amorphous InGaZnO₄ cooled from the melt at 3 K/ps, O atom (bonded to 3 In and 1 Ga; 2.76 Å from the defect) at interstitial H (charge -1; as H on metal; nearest metals Zn at 1.7 Å, In at 2.0 Å, Ga at 2.4 Å, Zn at 3.0 Å and Ga at 3.1 Å) | DFT-r2SCAN (remark: not checked against measurements; a learned potential made the glass; usually not the lowest form at this charge; without the cell's charged background, about 0.2 eV higher per unit of positive charge; with the core hole its sign may differ) | initial-state O 1s binding energy relative to the average for oxygen in the defect-free film: 0.20 eV | initial-state oxygen 1s core-electron binding energy minus that of the same atom without the defect: -0.23 eV